First-principles data

r²SCAN on HSE06 geometries gives Tc on Hf's site in monoclinic HfO2 [P21/c] (charge +2, spin 1/2, about C1 symmetry, nucleus: O with 1 Tc at 1.82 Å and 2 Hf at 2.24 to 2.25 Å, 1.82 Å from the atom with the most spin) a quadrupole coupling eQVzz/h of ¹⁷O of 4.89 MHz and a net spin on the atom (in its Voronoi cell) of 0.033 electrons.
r²SCAN on HSE06 geometries gives a Hf_Al-Vac_Al pair in sapphire (Al2O3) (charge +1, spin 3/2, about C1 symmetry, nucleus: O with 3 Al at 1.84 to 2.00 Å, 3.06 Å from the atom with the most spin) (remark: the ground state is unsure) a quadrupole coupling eQVzz/h of ¹⁷O of -10.4 MHz and a net spin on the atom (in its Voronoi cell) of 0.665 electrons.
r²SCAN on HSE06 geometries predicts that a Sc_Zr-Vac_O pair in baddeleyite (ZrO2) (charge 0, spin 1/2, on the O site with 3 Zr at a mean 2.09 Å, about C1 symmetry, nucleus: O with 3 Zr at 2.11 to 2.30 Å and 1 Sc at 2.22 Å, 4.44 Å from the atom with the most spin) has a quadrupole coupling eQVzz/h of ¹⁷O of 0.92 MHz and a net spin on the atom (in its Voronoi cell) of 0.052 electrons.